Calculated properties

formula & space group & system & functional & remark & density of electronic states g(E) within roughly 0.4 eV on either side of the Fermi level [states/eV per atom] \\
\hline
As2GaIn2Sb & P3m1 & As-site Si (next to 4 In), 1 of 8 replaced & LDA & - & 0.136 \\
La5Sn3 & P6_3/mcm & Sn-site Ga, 16.7% Ga doping & PBEsol & - & 1.138 \\
HfTi2N3 & Immm & neutral Hf-on-Ti antisite, 30-atom cell & PBE & - & 0.408 \\
HfNbCN & P3m1 & neutral Nb vacancy, 36-atom cell & WC & - & 0.239 \\
Li2MgPb & Fm-3m & - & PBEsol & doubtful & 0.221 \\
AsBGaP & R3m & neutral native P interstitial, 28-site supercell & r²SCAN & - & 0.145 \\
HfTiVN3 & P-3m1 & Zr substituting for Ti, 16.7% Zr & r²SCAN & - & 0.511 \\
NbSi4W & C2/m & Nb-site Ta, 1 of 6 replaced & r²SCAN & - & 0.251 \\